Calculated properties

## RhPd7 [Fm-3m, no. 225], neutral interstitial boron atom, 32 atoms/cell
HSE06 results
mean density of states in a window of roughly ±0.4 eV centred on EF: 1.067 states/eV per atom

## AgCu7 [Cmmm, no. 65], indium atom occupying a silver lattice site, 1 in every 4 substituted
PBEsol results
substitution energy E_sub: -0.17 eV

## scandium oxyiodide, fluorine atom occupying an oxygen lattice site (site 2 of 2) in a sheet, 1 in every 8 substituted
PBEsol results
work function Φ: 3.57 eV

## La5Sn3I [P63/mcm, no. 193]
v2-sregTM results
mean density of states in a window of roughly ±0.4 eV centred on EF: 0.832 states/eV per atom

## Pb7GaSn [P312, no. 149]
PBEsol results
ΔHf: 0.00 eV per atom

## Cu2CdGeS3Te [Cm], Pd substituting for Cu, 1 in 8
r²SCAN results
substitution energy E_sub: 0.71 eV

## MgYAu2Zn2 [P-3m1, no. 164]
r²SCAN results
mean density of states in a window of roughly ±0.4 eV centred on EF: 0.434 states/eV per atom

## Li4V4Os4SnPb3 [P-43m, no. 215]
r²SCAN results
remark: doubtful
average electron effective mass: 0.81 mₑ

## Ca2PtAu [Fm-3m, no. 225]
r2SCAN+D3(BJ)-ATM results
mean density of states in a window of roughly ±0.4 eV centred on EF: 0.444 states/eV per atom

## In5Al3P8 [Cm, no. 8]
GAM results
theoretical width of the largest electronic gap close to EF: 1.829 eV
theoretical HOMO-LUMO gap: 1.829 eV

## (11-20)-oriented CaPtAl2 surface [R3m, no. 160], 10.8 Å thick layer
r2SCAN+SOC results
remark: doubtful: it includes the strain energy of another functional's geometry
surface energy: 1.25 J/m2

## (001)-oriented Y3Pt2Ni surface [P21/m, no. 11], 10.5 Å thick layer
r2SCAN+rVV10 results
mean density of states in a window of roughly ±0.2 eV centred on EF: 0.682 states/eV per atom

## Y4Pd3Ge [Pmm2, no. 25], neutral vacancy on the yttrium sublattice (next to 1 Ge and 6 Pd), 32 atoms/cell
PBEsol results
mean density of states in a window of roughly ±0.4 eV centred on EF: 0.614 states/eV per atom

## (100)-oriented Rb3Cd2Cl7 surface [I4/mmm, no. 139], 7.8 Å thick layer
r2SCAN+D4 results
surface energy: 0.24 J/m2

## Sr2Sb2Te, (101) film, about 12 Å thick (on the ordered crystal's own axes), with Nb for the outermost Sb
LDA results
mean density of states in a window of roughly ±0.2 eV centred on EF: 1.292 states/eV per atom

## (101)-oriented Y4Sc3 surface [I4/mmm, no. 139], 13.6 Å thick layer
PET-OMAD-S (machine-learned potential) results
surface energy: 1.04 J/m2

## HfZr2Se3Te3, Br substituting for Te (site 3 of 3) in a sheet, 1 in 9
vdW-DF3-opt2 results
remark: doubtful: it includes the strain energy of another functional's geometry
substitution energy E_sub: -1.20 eV

## Ba6AgN [R-3, no. 148], neutral interstitial carbon atom, 32-site supercell, all Δμ = 0 relative to the elemental phases
PBEsol results
E_form: -0.04 eV

## (001)-oriented ScFe4Si2 surface [P42/mnm, no. 136], 9.3 Å thick layer
HSE06 results
mean density of states in a window of roughly ±0.2 eV centred on EF: 0.330 states/eV per atom
spin polarization near EF: -2.12 %
maximum spin magnetic moment on a single atom: 3.016 μ_B

## scheelite-type yttrium orthovanadate
HISS results
theoretical width of the largest electronic gap close to EF: 5.380 eV
theoretical HOMO-LUMO gap: 5.380 eV
lab value: YVO4 (I41/amd): band gap = 3.8 eV

## Ta4N3 [Fmmm, no. 69]
HSEsol results
volume: 11.5 Å^3/atom

## Zn3Ga5 [R-3m, no. 166], neutral vacancy on the gallium sublattice (next to 6 Ga), Ga-rich limit, 32-atom supercell
HSE06 results
remark: doubtful: it includes the strain energy of another functional's geometry
E_form: -0.07 eV

## Fe3CoNi8 [Cmmm, no. 65], neutral antisite cobalt on the iron sublattice (next to 1 Co and 11 Ni), 24 atoms/cell
PBEsol results
net spin magnetic moment per cell: 29.27 μ_B
maximum spin magnetic moment on a single atom: 2.790 μ_B

## AgCuIn4 [Cccm, no. 66]
r2SCAN+rVV10 results
mean density of states in a window of roughly ±0.4 eV centred on EF: 0.332 states/eV per atom